α-cristobalite SiO₂(101) with a single-silanol density of 4.9 nm⁻², band of the O-H stretch of hydrogen-bonded OH bonded to Si (one mode per cell) at the reacting site before the step O-MoCl4* + N2H4 → O-MoCl3(NHNH2)* + HCl (earlier: MoCl5 binds at O-H and loses Cl as HCl), supercell cross-section 1.6 nm² by DFT (PBEsol) (remark: not checked against measurements) => infrared intensity (per cell, field normal to the surface) 81 km/mol